Simulation summary

| formula | symmetry | case | functional | D_calc [g cm⁻³] | average nearest-neighbor distance [Å] | unit cell dimension a [Å] | b [Å] | c [Å] | angle β between the conventional lattice vectors a and c [degrees] |
|---|---|---|---|---|---|---|---|---|---|
| WMoO5 | C2/m, monoclinic | C2/m order with 86% unlike pairs | DFT-PBEsol | 6.492 | 1.890 | 7.719 | 7.566 | 6.604 | 107.4 |